Computed values

| crystal | space group | functional | remark | ω_max(Γ) [cm⁻¹] |
|---|---|---|---|---|
| HfZrC2 | P4/mmm | PBEsol | without LO-TO splitting | 564 |